[hybrid DFT (HSE06)] O vacancy with added F near the interface of SiO2 on the polar faces of GaN, 0.7 Å into the amorphous SiO2 from interface 1, the Ga face, (0001), of GaN against SiO2 (remark: one site in one model; not checked against measurements): defect passivation energy with a reservoir of F2 molecules and a mid-gap Fermi level in GaN (negative for an exothermic reaction) = -5.43 eV, passivation reaction energy (negative if exothermic) from HF, releasing 1/2 H2 (Fermi level at mid-gap of GaN) = -2.52 eV